With DFT (PBEsol), we obtain for the (11-20) surface of WN2 in P63/mmc (5.8 Å film) a γ_surf of 3.6 J/m^2.
Calculations on neutral v_Se in ordered HfS0.5Se0.5Te in Cm, No. 8 (36-atom cell, from the pure elements) with PET-OMAD-S (machine-learned potential) (remark: doubtful: it includes the strain energy of another functional's geometry) yield a formation energy of 2.7 eV.